Calculated properties

ordered Hf<sub>0.5</sub>Zr<sub>0.5</sub>O<sub>2</sub> (I4<sub>1</sub>/a, No. 88), (1 1 0) facet, slab thickness = 7.2 Å | GGA-PBE | mean distance to the nearest neighbour: 2.020 Å | distance between the film's outermost nuclei: 5.686 Å | shortest distance between two atoms: 2.002 Å
Fe1 S2 Te2 V1 (Cm, No. 8), free-standing 2D crystal, number of layers: 1 | PBE+D3(BJ) | mean distance to the nearest neighbour: 2.393 Å | height between the outermost atoms: 3.237 Å | lattice constant a: 3.320 Å | lattice constant b: 5.616 Å
NbSSe (R3m), sheet, 3 layers | PBE+D3(BJ) | mean distance to the nearest neighbour: 2.508 Å | height between the outermost atoms: 15.47 Å | mean spacing of the layers: 6.108 Å
Ca1 Mg1 O2 (R-3m, No. 166), (10-10) facet, slab thickness = 3.7 Å | GGA-PBEsol | mean distance to the nearest neighbour: 2.067 Å | distance between the film's outermost nuclei: 2.458 Å | shortest distance between two atoms: 1.984 Å
S-phase MgCuAl<sub>2</sub>, (0 0 1) facet, slab thickness = 7.1 Å | GGA-PBEsol | mean distance to the nearest neighbour: 2.499 Å | distance between the film's outermost nuclei: 6.083 Å | shortest distance between two atoms: 2.435 Å
ordered Ga<sub>0.8</sub>Al<sub>0.2</sub>As (I-4, No. 82), (1 0 0) facet, slab thickness = 4.5 Å | GGA-PBE | mean distance to the nearest neighbour: 2.435 Å | distance between the film's outermost nuclei: 3.929 Å | shortest distance between two atoms: 2.357 Å
ordered W<sub>0.5</sub>Mo<sub>0.5</sub>Si<sub>2</sub>, (100) slab, t<sub>film</sub> ≈ 8 Å, surface ∥ parent {001}_tet, Al replacing the outermost Si | GGA-PBE | mean distance to the nearest neighbour: 2.604 Å | height between the outermost atoms: 6.608 Å | distance from a replaced site to the nearest atom of the rest of the film: 2.628 Å
ordered Sn<sub>0.5</sub>Ge<sub>0.25</sub>Si<sub>0.25</sub>, (010) slab, thickness: approx. 8 Å, indexing: ordered cell, substitution: C for outermost Ge | GGA-PBEsol | mean distance to the nearest neighbour: 2.227 Å | height between the outermost atoms: 5.445 Å | distance from a replaced site to the nearest atom of the rest of the film: 1.816 Å
Ba1 O3 Sr2 (P-3m1, No. 164), (10-10) facet, slab thickness = 6.4 Å | GGA-PBEsol | mean distance to the nearest neighbour: 2.329 Å | distance between the film's outermost nuclei: 5.120 Å | shortest distance between two atoms: 2.284 Å
Ge1 Si1 W1, (001) slab, t<sub>film</sub> ≈ 12 Å, surface ∥ parent {110}_tet, Ta replacing the outermost Ge | GGA-PBEsol | mean distance to the nearest neighbour: 2.573 Å | height between the outermost atoms: 9.989 Å | distance from a replaced site to the nearest atom of the rest of the film: 2.647 Å
In (indium) (R-3m, No. 166), (0001) facet, slab thickness = 22.7 Å | GGA-PBE | mean distance to the nearest neighbour: 3.353 Å | distance between the film's outermost nuclei: 19.77 Å | shortest distance between two atoms: 3.353 Å
CrCl<sub>3</sub> (chromium(III) chloride) (C2/m, No. 12), free-standing 2D crystal, number of layers: 1 | rev-vdW-DF2 | mean distance to the nearest neighbour: 2.342 Å | height between the outermost atoms: 2.669 Å | lattice constant a: 5.952 Å
NiSi (nickel monosilicide), (010) slab, t ≈ 10 Å, outermost Ni atoms replaced with Co | GGA-PBEsol | mean distance to the nearest neighbour: 2.293 Å | height between the outermost atoms: 7.999 Å | distance from a replaced site to the nearest atom of the rest of the film: 2.227 Å
Mn1 Mo1 (Cmmm, No. 65), (1 0 0) facet, slab thickness = 7.8 Å | GGA-PBE | mean distance to the nearest neighbour: 2.538 Å | distance between the film's outermost nuclei: 6.381 Å | shortest distance between two atoms: 2.456 Å
ZrN, (10-10) film, about 8 Å thick, with C for the outermost N | GGA-PBEsol | mean distance to the nearest neighbour: 2.254 Å | height between the outermost atoms: 6.936 Å | distance from a replaced site to the nearest atom of the rest of the film: 2.202 Å
Au2 Cu1 Sn3 (P-3m1, No. 164), (10-10) facet, slab thickness = 7.4 Å | GGA-PBEsol | mean distance to the nearest neighbour: 2.663 Å | distance between the film's outermost nuclei: 5.964 Å | shortest distance between two atoms: 2.599 Å
karrooite (magnesium dititanate), (0 0 1) facet, slab thickness = 5.1 Å | GGA-PBE | mean distance to the nearest neighbour: 1.826 Å | distance between the film's outermost nuclei: 4.141 Å | shortest distance between two atoms: 1.689 Å
Cu1 Ir1 Lu4 Zn2 (R-3m, No. 166), (10-10) facet, slab thickness = 5.5 Å | r²SCAN | mean distance to the nearest neighbour: 2.770 Å | distance between the film's outermost nuclei: 4.404 Å | shortest distance between two atoms: 2.635 Å
Au1 Sn1 Y1, (10-10) slab, t ≈ 8 Å, outermost Sn atoms replaced with Ga | GGA-PBE | mean distance to the nearest neighbour: 2.788 Å | height between the outermost atoms: 7.157 Å | distance from a replaced site to the nearest atom of the rest of the film: 2.546 Å
GeSb<sub>2</sub>Te<sub>4</sub> (GST124) (R3m, No. 160), free-standing 2D crystal, number of layers: 1 | rev-vdW-DF2 | mean distance to the nearest neighbour: 2.972 Å | height between the outermost atoms: 11.13 Å | lattice constant a: 4.231 Å
Al2PAs (Pmn21), (110) surface, 6.8 Å film | r²SCAN | mean distance to the nearest neighbour: 2.329 Å | distance between the film's outermost nuclei: 5.096 Å | shortest distance between two atoms: 2.254 Å
Co1 Ge2 Rh1 V2 (Pmn2<sub>1</sub>, No. 31), (1 0 0) facet, slab thickness = 5.6 Å | GGA-PBEsol | mean distance to the nearest neighbour: 2.353 Å | distance between the film's outermost nuclei: 4.937 Å | shortest distance between two atoms: 2.249 Å
Bi1 C2 Nb1 (R3m, No. 160), free-standing 2D crystal, 3 layers thick | PBE+D3(BJ) | mean distance to the nearest neighbour: 2.117 Å | height between the outermost atoms: 17.98 Å | mean spacing of the layers: 7.154 Å
NiAs-type nickel selenide, (10-10) facet, slab thickness = 12.6 Å | r²SCAN | mean distance to the nearest neighbour: 2.452 Å | distance between the film's outermost nuclei: 11.50 Å | shortest distance between two atoms: 2.439 Å